Computed values

gaseous PtS2⁺ (quartet, rearranged, cation of: platinum disulfide) was studied in ωB97M-V//ωB97X-D3(BJ) (remark: the doublet is spin-contaminated, so the true gap may differ much; a ground state's spin is unsure), where its electronic energy of the doublet relative to the quartet equals 0.35 eV.
Within r2SCAN-D4//ωB97X-D3(BJ), gaseous PdOF (name: fluorooxopalladium) (remark: the doublet is spin-contaminated, so the true gap may differ much) is found to have an electronic energy of the doublet relative to the quartet of 0.21 eV.
gaseous IrCp⁻ (quartet, anion of: (cyclopentadienyl)iridium) was studied in PBE0-D3(BJ)//ωB97X-D3(BJ), where its electronic energy of the doublet relative to the quartet equals 0.51 eV.
Within ωB97M-V//ωB97X-D3(BJ), gaseous CoMe2 (name: dimethylcobalt) is found to have an electronic energy of the doublet relative to the quartet of 0.58 eV.
Within r2SCAN-D4//ωB97X-D3(BJ), gaseous MoF2Cl2⁻ (quartet, anion of: dichlorodifluoromolybdenum) (remark: the doublet is spin-contaminated, so the true gap may differ much) is found to have an electronic energy of the doublet relative to the quartet of 0.52 eV.
Within ωB97M-V//ωB97X-D3(BJ), gaseous ReOBr⁺ (quartet, cation of: bromooxorhenium) (remark: the doublet is spin-contaminated, so the true gap may differ much) is found to have an electronic energy of the doublet relative to the quartet of 0.28 eV.
gaseous Ir(OH)⁻ (quartet, anion of: hydroxoiridium) was studied in ωB97M-V//ωB97X-D3(BJ) (remark: a ground state's spin is unsure), where its electronic energy of the doublet relative to the quartet equals 0.02 eV.
Within PBE0-D3(BJ)//ωB97X-D3(BJ), gaseous WCp(CO)2 (name: dicarbonyl(cyclopentadienyl)tungsten) (remark: a ground state's spin is unsure) is found to have an electronic energy of the doublet relative to the quartet of 0.03 eV.
Within r2SCAN-D4//ωB97X-D3(BJ), gaseous Co(EtCp)H (name: (ethylcyclopentadienyl)hydridocobalt) (remark: the doublet is spin-contaminated, so the true gap may differ much) is found to have an electronic energy of the doublet relative to the quartet of 0.33 eV.
gaseous Mo(NtBu)⁻ (quartet, anion of: (tert-butylimido)molybdenum) was studied in r2SCAN-D4//ωB97X-D3(BJ) (remark: the doublet is spin-contaminated, so the true gap may differ much), where its electronic energy of the doublet relative to the quartet equals 0.40 eV.
Within ωB97M-V//ωB97X-D3(BJ), gaseous CoBr(CO)2⁺ (quartet, cation of: bromodicarbonylcobalt) is found to have an electronic energy of the doublet relative to the quartet of 0.45 eV.
Within r2SCAN-D4//ωB97X-D3(BJ), gaseous RhO (name: rhodium monoxide) (remark: the doublet is spin-contaminated, so the true gap may differ much) is found to have an electronic energy of the doublet relative to the quartet of 0.23 eV.
Within ωB97M-V//ωB97X-D3(BJ), gaseous WCl2(OH) (name: dichloro(hydroxo)tungsten) (remark: the doublet is spin-contaminated, so the true gap may differ much) is found to have an electronic energy of the doublet relative to the quartet of 0.34 eV.
Within PBE0-D3(BJ)//ωB97X-D3(BJ), gaseous WMe3 (name: trimethyltungsten) (remark: the doublet is spin-contaminated, so the true gap may differ much) is found to have an electronic energy of the doublet relative to the quartet of 0.58 eV.
gaseous PdOBr (name: bromooxopalladium) was studied in B2GP-PLYP-D3(BJ)//ωB97X-D3(BJ) (remark: the doublet is spin-contaminated, so the true gap may differ much), where its electronic energy of the doublet relative to the quartet equals 0.37 eV.
gaseous CoO(OH)2 (name: dihydroxooxocobalt) was studied in r2SCAN-D4//ωB97X-D3(BJ) (remark: the doublet is spin-contaminated, so the true gap may differ much), where its electronic energy of the doublet relative to the quartet equals 0.77 eV.